Task: estimate the HSE06-D3(BJ)//r2SCAN+rVV10 with a CCSD(T) cluster correction result for the etch step (*O)3Si(OH) + HF(g) + H2O(g) → (*O)3SiF + H2O(g) + H2O(g) (HF replacing OH, with H2O as the proton's relay) on hydroxylated α-quartz SiO2(10-10) with 7.6 vicinal silanols nm⁻² (1.31 nm² cell) (remark: not checked against measurements).
Answer: ΔE_ads of the co-adsorbed reactant pair (negative if favorable) -1.17 eV, reaction energy from separated reactants to separated products 0.03 eV, reaction energy from separated reactants to adsorbed products -1.33 eV and total desorption energy of the two gaseous products 1.37 eV

Q: What does r2SCAN+rVV10 give for the etch step (*N)2(*NH)SiF + HF(g) + HF(g) → (*N)2SiF2···*NH2 + HF(g) (HF adding across the Si-N back bond (to *NH), with a second HF as the proton's relay) on amorphous Si3N4 with 4.3 F and 4.3 NH per nm² (at the Si that starts bonded to F at 1.59, N at 1.69, N at 1.80 and N at 1.84 Å, 1.16 nm² cell) (remark: not checked against measurements; one patch of a glass that a learned potential made; one site of one small amorphous model; the surface is metastable, as it has a lower form)?
A: The ΔE_ads of the co-adsorbed reactant pair (negative if favorable) is -1.18 eV.

Q: What does HSE06-D3(BJ)//r2SCAN+rVV10 with a CCSD(T) cluster correction give for the etch step (*Ge)2(*GeBr)GeBr + H2O(g) + H2O(g) → (*Ge)2(*GeBr)Ge(OH) + HBr(g) + H2O(g) (H2O replacing Br, with a second H2O as the proton's relay) on Ge(100)-(2×1), with one Br on each dimer atom (1.28 nm² cell) (remark: not checked against measurements)?
A: The ΔE_ads of the co-adsorbed reactant pair (negative if favorable) is -0.83 eV, the reaction energy from separated reactants to separated products is 0.78 eV, the reaction energy from separated reactants to adsorbed products is 0.22 eV and the total desorption energy of the two gaseous products is 0.56 eV.

Q: What does HSE06-D3(BJ)//r2SCAN+rVV10 with a ωB97M-V cluster correction give for the etch step (*GeH)(*Si)2Si(OH) + H2O(g) + H2O(g) → (*Si)2Si(OH)2 + *GeH2 + H2O(g) (H2O breaking the Si-Ge dimer bond, with a second H2O as the proton's relay) on Si0.5Ge0.5(100) with Si–OH and Ge–H on every dimer, alternating between the two sides of the row (at the Si that starts bonded to O at 1.66, Si at 2.35, Si at 2.36 and Ge at 2.47 Å, whose 2.47 Å bond breaks, 1.22 nm² cell) (remark: not checked against measurements; one random arrangement of the alloy)?
A: The ΔE_ads of the co-adsorbed reactant pair (negative if favorable) is -1.24 eV, the reaction energy from separated reactants to separated products is -1.10 eV, the reaction energy from separated reactants to adsorbed products is -1.42 eV and the desorption energy E_des of the volatile product is 0.31 eV.

Q: What does r2SCAN+rVV10 give for the etch step (*Si)(*SiH)Si(OH)2 + H2O(g) + NH3(g) → (*Si)Si(OH)3 + *SiH2 + NH3(g) (H2O breaking the Si-Si chain bond, with NH3 as the proton's relay; once the site has reacted with 1 H2O) on Si(110), with one H on each top Si atom (1.25 nm² cell) (remark: not checked against measurements)?
A: The ΔE_ads of the co-adsorbed reactant pair (negative if favorable) is -1.01 eV.